DFT results

## IrRhCo2 in R-3m, +1.5% shear strain between [0001] and [1-100]
SevenNet-0 (machine-learned potential) results
strain-induced change in total energy: 0.471 meV per atom
tangential stress: 0.807 GPa

## trigonal Cl6 Pb1 Sn1 Zn1 in P312, No. 149, on the lattice of CdSnPbCl6
DFT (PBEsol) results
mean nearest-neighbor separation: 2.614 Å
average distance from the Zn site to its 6 nearest neighbors: 2.530 Å

## Ga4TeSe3 in P3m1, -0.75% uniaxial strain along [1-100]
PET-OMAD-S+D3(BJ) (machine-learned potential) results
strain-induced change in total energy: 0.332 meV per atom
tension-positive uniaxial stress: -0.592 GPa

## hexagonal B1 C1 Eu3 Ni7 in P6₃/mmc, No. 194
PBE+U results
maximum spin magnetic moment on a single atom: 6.770 Bohr magnetons